1. amorphous SiO2 with 4.1 OH per nm², reaction O-H* + MoOCl4 → O-MoOCl3* + HCl at a full inhibitor layer of (dimethylamino)trimethylsilane (bound by SiMe3(NMe2) + H* → SiC3H9* + C2H7N; 2.8 per nm²), less one molecule per cell,, 1.45 nm² cell: r2SCAN+rVV10 (remark: not checked against measurements; one patch of a glass that a learned potential made; the slab has a lower form) ΔE_TS (vs. separated reactants) 0.31 eV, surface reaction barrier starting from the adsorbed state 0.94 eV, ΔE‡ shift of the TS level by the inhibitor (inhibited − uninhibited, best site on each) 0.75 eV, reaction energy to the adsorbed products, relative to the separated reactants -0.14 eV, overall energy change of reaction from isolated reactants to isolated products 0.17 eV
2. amorphous HfF4 model, ligand transfer F* + BCl3 → Cl* + BFCl2, which hands Cl to a top Hf atom (originally bonded to 6 F), surface unit cell of 1.39 nm²: rev-vdW-DF2//r2SCAN+rVV10 (remark: r2SCAN+rVV10 missed its lab check on barriers; a lower path may exist; much of the barrier may be the way back from a partly reacted state; one site of one small amorphous model) apparent activation barrier relative to the separated reactants -0.21 eV, reverse reaction barrier with the products still adsorbed 0.24 eV, overall activation barrier including product desorption (maximum energy increase from any state to a subsequent one) 0.11 eV